formula; system; functional; remark; result
NH2/NH-terminated β-Si3N4(0001) (6.0 NH2 nm⁻², 6.0 NH nm⁻²); "reaction N-SiH2(NEt2)* + NH2 → N-SiH2(NH2)* + NEt2 (ligand's substitution by a radical; following N-H* + SiH2(NEt2)2 → N-SiH2(NEt2)* + HNEt2; the grafted Si is bonded to one NH of the surface), A = 1.50 nm² per surface cell"; HSE06-D3(BJ)//r2SCAN+rVV10 with a ωB97M-V cluster correction; not checked against measurements; "reaction energy after desorption of the gaseous product, relative to the separated reactants -0.48 eV; E_rxn with the gaseous product still adsorbed, relative to the separated reactants -0.77 eV; desorption energy of the gas-phase product 0.29 eV"
HI* dissociation into H* and I* on PF3-covered Rh(111) (PF3 coverage 3.0 nm⁻²); in-plane cell area 1.01 nm²; RPBE//rev-vdW-DF2; not checked against measurements; reaction energy with each species adsorbed separately -1.76 eV